When Sn₂MnTe₄ in R3̄m is calculated with vdW-DF-cx, the density of states within about 0.2 eV of the Fermi level is 0.433 states/eV per atom, the spin polarisation near the Fermi level is 41.63 % and the largest spin moment on one atom is 4.048 μB.
We ran TM on NbW₆Al in P4/mmm (ε_biax = +2.4% in the (001) plane, all other strains zero) and found that its density of states within about 0.2 eV of the Fermi level is 0.781 states/eV per atom.
When Au₇Si₂ in P3̄m1 is calculated with PBEsol, the density of states within about 0.2 eV of the Fermi level is 0.324 states/eV per atom.
We ran HSE06 on Mo₂TiSe₃Te₃ in P3m1 and found that its density of states within about 0.2 eV of the Fermi level is 0.235 states/eV per atom.
When HfNiGe₂ in Pmn2₁ (+3% (100) biaxial strain) is calculated with PBEsol+SOC, the density of states within about 0.2 eV of the Fermi level is 0.449 states/eV per atom.
We ran PBEsol on Y₃PdIn₅ in P6̄2m and found that its density of states within about 0.2 eV of the Fermi level is 0.310 states/eV per atom, its shear modulus (Hill average) is 48.43 GPa, its Young's modulus (Hill average) is 120.7 GPa, its elastic constant C11 is 134.6 GPa, its elastic constant C12 is 48.58 GPa and its elastic constant C13 is 55.78 GPa.
We ran AM05+SOC on Pt₂Fe₅Pd₃ in P2/m and found that its density of states within about 0.2 eV of the Fermi level is 0.672 states/eV per atom, its largest spin moment on one atom is 2.881 μB and its largest orbital moment on one atom, in size is 0.069 μB.
When Ti₂WAl₃ in Cmmm is calculated with WC, the density of states within about 0.2 eV of the Fermi level is 0.678 states/eV per atom.